First-principles data

r2SCAN with HSE06 band edges predicts that a vacant magnesium site (VMg) in trigonal Mg4Sb2O9 (P-3c1) (4d position, fractional coordinates 1/3, 2/3, 0.31) has a number of unpaired spins in charge state -1 of 1 and a number of unpaired spins in charge state -2 of 0.00.
r2SCAN with HSE06 band edges predicts that a vacant phosphorus site (VP) in CoSb2-type rhodium diphosphide (crystallographic site 4e, x/a = 0.34, y/b = 0.62, z/c = 0.13) (remark: further charges may be stable) has a number of unpaired spins in charge state +1 of 0.00, a number of unpaired spins in charge state 0 of 1 and a number of unpaired spins in charge state -1 of 2.
r2SCAN with HSE06 band edges gives tungsten incorporated on the tantalum sublattice (WTa) in tetragonal barium yttrium tantalate (remark: further charges may be stable) a number of unpaired spins in charge state +1 of 0.00, a number of unpaired spins in charge state 0 of 1, a number of unpaired spins in charge state -1 of 2 and a number of unpaired spins in charge state -2 of 3.
r2SCAN with HSE06 band edges gives a vacant strontium site (VSr) in rhombohedral strontium zinc palladium oxide (Sr3ZnPdO6) (R-3c) a number of unpaired spins in charge state 0 of 0.00, a number of unpaired spins in charge state -1 of 1 and a number of unpaired spins in charge state -2 of 0.00.
r2SCAN with HSE06 band edges gives Cu on Li's site in beta-Li3PO4 (Pmn21) (site 2a at 0 0.16 0) (remark: further charges may be stable) a number of unpaired spins in charge state +2 of 2, a number of unpaired spins in charge state +1 of 1, a number of unpaired spins in charge state 0 of 0.00 and a number of unpaired spins in charge state -2 of 0.00.
r2SCAN+rVV10 with HSE06 band edges gives nitrogen incorporated on the selenium sublattice (NSe) in rhombohedral ordered BaSe0.5S0.5 (R-3m) a number of unpaired spins in charge state +1 of 2, a number of unpaired spins in charge state 0 of 1 and a number of unpaired spins in charge state -1 of 0.00.
r2SCAN with HSE06 band edges gives lithium incorporated on the strontium sublattice (LiSr) in monoclinic double perovskite Sr2InNbO6 a number of unpaired spins in charge state +1 of 0.00, a number of unpaired spins in charge state 0 of 1 and a number of unpaired spins in charge state -1 of 0.00.
r2SCAN+rVV10 with HSE06 band edges predicts that a vacant sulfur site (VS) in orthorhombic Ba2GeS4 (Pnma) (multiplicity 4, Wyckoff letter c, fractional position 0.19, 0.25, 0.41) (remark: further charges may be stable; The perfect crystal gains by a distortion that a defect or a carrier set off in another calculation, so it is probably unstable at 0 K, and these numbers are for the undistorted form; From another starting structure this defect rearranged the whole cell, so a lower form exists, its energies are upper limits, and its levels may be wrong) has a number of unpaired spins in charge state +2 of 0.00, a number of unpaired spins in charge state +1 of 1 and a number of unpaired spins in charge state 0 of 0.00.
r2SCAN with HSE06 band edges gives a vacant sodium site (VNa) in trigonal sodium cadmium oxide (Na14Cd2O9) (P-3) (multiplicity 2, Wyckoff letter c, fractional position 0, 0, 0.25) (remark: further charges may be stable) a number of unpaired spins in charge state 0 of 1 and a number of unpaired spins in charge state -1 of 0.00.
r2SCAN with HSE06 band edges predicts that a vacant carbon site (VC) in monoclinic yttrium carbide (Y4C7) (P2_1/c) (crystallographic site 4e, x/a = 0.21, y/b = 0.12, z/c = 0.95) (remark: further charges may be stable) has a number of unpaired spins in charge state +3 of 1 and a number of unpaired spins in charge state +2 of 0.00.
r2SCAN with HSE06 band edges predicts that arsenic incorporated on the sulfur sublattice (AsS) in triclinic Ag3Cu3P2S8 (P1) (position 1a, x/a = 0.86, y/b = 0.82, z/c = 0.28) (remark: further charges may be stable) has a number of unpaired spins in charge state 0 of 1 and a number of unpaired spins in charge state -1 of 0.00.
r2SCAN with HSE06 band edges gives a vacant calcium site (VCa) in orthorhombic C2A (Ca2Al2O5) (Fmmm) (remark: further charges may be stable) a number of unpaired spins in charge state -1 of 1 and a number of unpaired spins in charge state -2 of 0.00.